Calculations on LaAsSe [C2/m] with r2SCAN+rVV10 yield a density ρ of 6.30 g/cc and a cohesive energy of the solid of 5.14 eV atom⁻¹.